First-principles data

[ωB97M-V/SMD//B3LYP-D4] the aqueous cleavage of the Si-C bond of Si(OH)3-C2H5 (a cluster model of a low-k film, as made or after a plasma) by HF, 3 further explicit waters, etchant at 1 mol/L, associative path (remark: this method missed its lab check; the change with temperature is unreliable): Gibbs energy of activation at 80 °C taken as the largest increase from the reactants or any preceding minimum = 172.2 kJ/mol, log10 of the reaction rate per bond in 1/s from the Eyring equation at 80 °C with 1 M etchant = -12.6
[ωB97M-V/SMD//B3LYP-D4] aqueous cleavage of the In-O bond of In(OH)2(H2O)-OGa(OH)2(H2O) (a cluster model of an oxide of In, Ga, Zn or Sn, such as IGZO or ITO) by H3PO4, 3 additional explicit waters, etchant concentration 1 mol/L, via initial coordination of the entering group to the metal (remark: this method missed its lab check; the change with temperature is unreliable; the metal has fewer neighbors than in many solids, so may react far more easily than its film; the metal may hold too few waters; ωB97M-V's barriers on metals are below measured ones; forms with a further bridge, which can be much lower, were left out): Gibbs energy of activation at 80 °C taken as the largest increase from the reactants or any preceding minimum = 49.1 kJ/mol, log10 of the reaction rate per bond in 1/s from the Eyring equation at 80 °C with 1 M etchant = 5.6, Gibbs energy of activation at 160 °C taken as the largest increase from the reactants or any preceding minimum = 49.9 kJ/mol, log10 of the reaction rate per bond in 1/s from the Eyring equation at 160 °C with 1 M etchant = 6.9
[ωB97M-V/SMD//B3LYP-D4] aqueous reaction Si(NH₂)(OH)₂-NH₂ + HF₂⁻ (Si–N scission, SiN_x cluster model), 3 additional explicit water molecules, 1 M etchant, associative mechanism (remark: this method missed its lab check; the change with temperature is unreliable; ωB97M-V's Si-N barriers are far below those from measured etch rates): Gibbs energy of activation at 80 °C taken as the largest increase from the reactants or any preceding minimum = 49.1 kJ/mol, log10 of the reaction rate per bond in 1/s from the Eyring equation at 80 °C with 1 M etchant = 5.6
[ωB97M-V/SMD//B3LYP-D4] aqueous cleavage of the Si-N bond of Si(NH2)3-NH2 (a cluster model of silicon nitride) by water (helped by NH4⁺), 3 additional explicit water molecules, 1 M etchant, associative mechanism (remark: this method missed its lab check; the change with temperature is unreliable; ωB97M-V's Si-N barriers are far below those from measured etch rates): Gibbs energy of activation at 80 °C taken as the largest increase from the reactants or any preceding minimum = 52.3 kJ/mol, log10 of the reaction rate per bond in 1/s from the Eyring equation at 80 °C with 1 M etchant = 5.1
[ωB97M-V/SMD//B3LYP-D4] the aqueous oxidation of the Si-Si bond of Si(SiH3)2(OH)-SiH3 (a cluster model of silicon) by H2O2 with NH3, 3 further explicit waters, etchant at 1 mol/L, its parts already together, multistep oxidation (remark: this method missed its lab check; the change with temperature is unreliable): Gibbs energy of activation at 80 °C taken as the largest increase from the reactants or any preceding minimum = 63.6 kJ/mol, log10(k_Eyring/s⁻¹) per bond at 80 °C with 1 mol/L pre-associated etchant = 3.5
[ωB97M-V/SMD//B3LYP-D4] Si-N bond scission by aqueous HCl in Si(NH₂)₃-NHSiH₃ (a model cluster for Si3N4), microsolvated by 3 additional H2O, c(preassociated etchant) = 1 mol/L, associative path (remark: this method missed its lab check; the change with temperature is unreliable; probably overstates the barrier, as another protonated group would leave first; ωB97M-V's Si-N barriers are far below those from measured etch rates): effective activation Gibbs energy at 80 °C (maximum rise above the lowest preceding minimum, reactants and off-path minima included) = 135.1 kJ/mol, log10(k_Eyring/s⁻¹) per bond at 80 °C with 1 mol/L pre-associated etchant = -7.1
[ωB97M-V/SMD//B3LYP-D4] aqueous-phase reaction of HF₂⁻ with GeH₂F-GeH₃ (Ge cluster model) that breaks the Ge-Ge bond, 3 additional explicit water molecules, 1 M etchant, associative mechanism (remark: this method missed its lab check; the change with temperature is unreliable; ωB97M-V's barriers for Ge and SiGe are far above those from measured etch rates): Gibbs energy of activation at 80 °C taken as the largest increase from the reactants or any preceding minimum = 140.0 kJ/mol, log10 of the reaction rate per bond in 1/s from the Eyring equation at 80 °C with 1 M etchant = -7.8
[ωB97M-V/SMD//B3LYP-D4] aqueous etch step in which H₃PO₄ cleaves the Si-O bond of Si(OH)₂-O in the ring cluster Si(OH)₂O(SiH₂O)₂ used to model strained SiO₂, 3 additional explicit water molecules, 1 M etchant, associative mechanism (remark: this method missed its lab check; the change with temperature is unreliable): Gibbs energy of activation at 80 °C taken as the largest increase from the reactants or any preceding minimum = 92.3 kJ/mol, log10 of the reaction rate per bond in 1/s from the Eyring equation at 80 °C with 1 M etchant = -0.8, Gibbs energy of activation at 160 °C taken as the largest increase from the reactants or any preceding minimum = 110.6 kJ/mol, log10 of the reaction rate per bond in 1/s from the Eyring equation at 160 °C with 1 M etchant = -0.4
[ωB97M-V/SMD//B3LYP-D4] aqueous Si-Si cleavage reaction between HF and the Si(SiH₃)₂(OH)-SiH₃ cluster model of silicon, 2 additional explicit water molecules, 1 M etchant, associative mechanism (remark: this method missed its lab check; the change with temperature is unreliable): Gibbs energy of activation at 80 °C taken as the largest increase from the reactants or any preceding minimum = 116.0 kJ/mol, log10 of the reaction rate per bond in 1/s from the Eyring equation at 80 °C with 1 M etchant = -4.3
[ωB97M-V/SMD//B3LYP-D4] HF-induced splitting of Si(OH)₃-OSi(OSiH₃)₃ (SiO₂ model cluster) at its Si–O bond under aqueous conditions, 3 additional explicit water molecules, 1 M etchant, associative mechanism (remark: this method missed its lab check; the change with temperature is unreliable): Gibbs energy of activation at 80 °C taken as the largest increase from the reactants or any preceding minimum = 70.6 kJ/mol, log10 of the reaction rate per bond in 1/s from the Eyring equation at 80 °C with 1 M etchant = 2.4
[ωB97M-V/SMD//B3LYP-D4] aqueous-phase reaction of two molecules of HF with the Si model cluster SiH₂(SiH₃)-SiH₃ that breaks the Si–Si bond, explicit solvation by 3 extra waters, 1 molar etchant in preassociated form, direct channel, not via an adduct (remark: this method missed its lab check; the change with temperature is unreliable): Gibbs energy of activation at 80 °C taken as the largest increase from the reactants or any preceding minimum = 131.1 kJ/mol, log10(k_Eyring/s⁻¹) per bond at 80 °C with 1 mol/L pre-associated etchant = -6.5
[ωB97M-V/SMD//B3LYP-D4] reaction in which H₂PO₄⁻ helps water split the Si–N bond of the silicon nitride model fragment Si(OH)₃-N(SiH₃)₂ in an aqueous medium, 3 additional explicit water molecules, 1 M etchant, associative mechanism (remark: this method missed its lab check; the change with temperature is unreliable; ωB97M-V's Si-N barriers are far below those from measured etch rates): Gibbs energy of activation at 80 °C taken as the largest increase from the reactants or any preceding minimum = 93.9 kJ/mol, log10 of the reaction rate per bond in 1/s from the Eyring equation at 80 °C with 1 M etchant = -1.0, Gibbs energy of activation at 160 °C taken as the largest increase from the reactants or any preceding minimum = 110.8 kJ/mol, log10 of the reaction rate per bond in 1/s from the Eyring equation at 160 °C with 1 M etchant = -0.4
[ωB97M-V/SMD//B3LYP-D4] H₃O⁺-mediated In–As bond hydrolysis in InCl₂(H₂O)–AsH₂ (InAs cluster model) in aqueous solution, 1 M etchant, +3 explicit H2O, hydrolytic cleavage (remark: this method missed its lab check; the change with temperature is unreliable; the metal has fewer neighbors than in many solids, so may react far more easily than its film; the metal may hold too few waters; ωB97M-V's barriers on metals are below measured ones): Gibbs energy of activation at 80 °C taken as the largest increase from the reactants or any preceding minimum = 89.0 kJ/mol, log10 of the reaction rate per bond in 1/s from the Eyring equation at 80 °C with 1 M etchant = -0.3, Gibbs energy of activation at 160 °C taken as the largest increase from the reactants or any preceding minimum = 105.6 kJ/mol, log10 of the reaction rate per bond in 1/s from the Eyring equation at 160 °C with 1 M etchant = 0.2
[ωB97M-V/SMD//B3LYP-D4] H₃O⁺-mediated Ga–O bond hydrolysis in Ga(OH)₂(H₂O)–OGa(OH)₂(H₂O) (Ga₂O₃ cluster model) in aqueous solution, 1 M etchant, +3 explicit H2O, hydrolytic cleavage (remark: this method missed its lab check; the change with temperature is unreliable; the metal has fewer neighbors than in many solids, so may react far more easily than its film; the metal may hold too few waters; ωB97M-V's barriers on metals are below measured ones; forms with a further bridge, which can be much lower, were left out): Gibbs energy of activation at 80 °C taken as the largest increase from the reactants or any preceding minimum = 36.9 kJ/mol, log10 of the reaction rate per bond in 1/s from the Eyring equation at 80 °C with 1 M etchant = 7.4, Gibbs energy of activation at 160 °C taken as the largest increase from the reactants or any preceding minimum = 54.1 kJ/mol, log10 of the reaction rate per bond in 1/s from the Eyring equation at 160 °C with 1 M etchant = 6.4
[ωB97M-V/SMD//B3LYP-D4] the aqueous oxidation of the Si-Si bond of Si(SiH3)3-SiH3 (a cluster model of silicon) by peracetic acid, 3 further explicit waters, etchant at 1 mol/L, one-step oxidation (remark: this method missed its lab check; the change with temperature is unreliable): Gibbs energy of activation at 80 °C taken as the largest increase from the reactants or any preceding minimum = 118.3 kJ/mol, log10 of the reaction rate per bond in 1/s from the Eyring equation at 80 °C with 1 M etchant = -4.6
[ωB97M-V/SMD//B3LYP-D4] the aqueous cleavage of the Ge-Si bond of Ge(OSiH3)2(SiH3)-SiH3 (a cluster model of SiGe under its native oxide) by HF, 3 further explicit waters, etchant at 1 mol/L, associative path (remark: this method missed its lab check; the change with temperature is unreliable; ωB97M-V's barriers for Ge and SiGe are far above those from measured etch rates): Gibbs energy of activation at 80 °C taken as the largest increase from the reactants or any preceding minimum = 165.6 kJ/mol, log10 of the reaction rate per bond in 1/s from the Eyring equation at 80 °C with 1 M etchant = -11.6
[ωB97M-V/SMD//B3LYP-D4] aqueous Si-Si cleavage reaction between HF and the SiH₂F-SiH₃ cluster model of silicon, 3 additional explicit water molecules, 1 M etchant, associative mechanism (remark: this method missed its lab check; the change with temperature is unreliable): Gibbs energy of activation at 80 °C taken as the largest increase from the reactants or any preceding minimum = 92.0 kJ/mol, log10 of the reaction rate per bond in 1/s from the Eyring equation at 80 °C with 1 M etchant = -0.7
[ωB97M-V/SMD//B3LYP-D4] aqueous cleavage of the Si-C bond of Si(OH)3-CH=CH2 (a cluster model of a low-k film, as made or after a plasma) by HF2⁻, 3 additional explicit water molecules, 1 M etchant, associative mechanism (remark: this method missed its lab check; the change with temperature is unreliable): Gibbs energy of activation at 80 °C taken as the largest increase from the reactants or any preceding minimum = 130.4 kJ/mol, log10 of the reaction rate per bond in 1/s from the Eyring equation at 80 °C with 1 M etchant = -6.4
[ωB97M-V/SMD//B3LYP-D4] Si-N bond scission by aqueous H₂SO₄ in Si(NHSiH₃)₂F-NHSiH₃ (a model cluster for Si3N4), microsolvated by 3 additional H2O, c(preassociated etchant) = 1 mol/L, associative path (remark: this method missed its lab check; the change with temperature is unreliable; another path, with a much lower barrier, may be taken instead; ωB97M-V's Si-N barriers are far below those from measured etch rates): Gibbs energy of activation at 80 °C taken as the largest increase from the reactants or any preceding minimum = 31.9 kJ/mol, log10(k_Eyring/s⁻¹) per bond at 80 °C with 1 mol/L pre-associated etchant = 8.2, Gibbs energy of activation at 160 °C taken as the largest increase from the reactants or any preceding minimum = 47.1 kJ/mol, log10(k_Eyring/s⁻¹) per bond at 160 °C with 1 mol/L pre-associated etchant = 7.3
[ωB97M-V/SMD//B3LYP-D4] the aqueous cleavage of the Si-O bond of SiF3-OSi(OH)2F (a cluster model of SiO2) by OH⁻, 3 further explicit waters, etchant at 1 mol/L, associative path (remark: this method missed its lab check; the change with temperature is unreliable): Gibbs energy of activation at 80 °C taken as the largest increase from the reactants or any preceding minimum = 72.8 kJ/mol, log10 of the reaction rate per bond in 1/s from the Eyring equation at 80 °C with 1 M etchant = 2.1
[ωB97M-V/SMD//B3LYP-D4] the aqueous cleavage of the Ga-O bond of Ga(OH)2(H2O)-OZn(OH)(H2O)2 (a cluster model of an oxide of In, Ga, Zn or Sn, such as IGZO or ITO) by F⁻, 3 further explicit waters, etchant at 1 mol/L, a path on which the metal first binds the new group (remark: this method missed its lab check; the change with temperature is unreliable; the metal has fewer neighbors than in many solids, so may react far more easily than its film; the metal may hold too few waters; ωB97M-V's barriers on metals are below measured ones; forms with a further bridge, which can be much lower, were left out): Gibbs energy of activation at 80 °C taken as the largest increase from the reactants or any preceding minimum = 40.3 kJ/mol, log10 of the reaction rate per bond in 1/s from the Eyring equation at 80 °C with 1 M etchant = 6.9
[ωB97M-V/SMD//B3LYP-D4] aqueous-phase reaction of HF₂⁻ with GeH(GeH₃)(OH)-GeH₃ (Ge cluster model) that breaks the Ge-Ge bond, 3 more waters included explicitly, 1 mol dm⁻³ etchant, proceeds directly with no adduct (remark: this method missed its lab check; the change with temperature is unreliable; ωB97M-V's barriers for Ge and SiGe are far above those from measured etch rates): Gibbs energy of activation at 80 °C taken as the largest increase from the reactants or any preceding minimum = 135.1 kJ/mol, log10 of the reaction rate per bond in 1/s from the Eyring equation at 80 °C with 1 M etchant = -7.1
[ωB97M-V/SMD//B3LYP-D4] aqueous Si(OH)₃-OSiH₃ + HF + H₃O⁺ reaction (Si–O cleavage, SiO₂ cluster model), microsolvated by 3 additional H2O, c(preassociated etchant) = 1 mol/L, associative path (remark: this method missed its lab check; the change with temperature is unreliable): Gibbs energy of activation at 80 °C taken as the largest increase from the reactants or any preceding minimum = 74.2 kJ/mol, log10(k_Eyring/s⁻¹) per bond at 80 °C with 1 mol/L pre-associated etchant = 1.9
[ωB97M-V/SMD//B3LYP-D4] the aqueous cleavage of the Si-N bond of SiF3-NHSiH3 (a cluster model of silicon nitride) by F⁻, 1 further explicit water, etchant at 1 mol/L, associative path (remark: this method missed its lab check; the change with temperature is unreliable; another path, with a much lower barrier, may be taken instead; with so few waters the separated reactants lie too high, so the etchant seems too reactive; ωB97M-V's Si-N barriers are far below those from measured etch rates): Gibbs energy of activation at 80 °C taken as the largest increase from the reactants or any preceding minimum = 72.6 kJ/mol, log10 of the reaction rate per bond in 1/s from the Eyring equation at 80 °C with 1 M etchant = 2.1